First-principles data

HSE06 on r2SCAN geometries predicts that a Zn atom (bonded to 4 O at 1.89 to 2.01 Å) (the lower in coupling of 2 such) in amorphous InGaZnO4 (defect-free, quenched sample 6) (remark: such values missed their lab check; a learned potential made the glass) has a quadrupole coupling C_Q of ⁶⁷Zn of -22.6 MHz.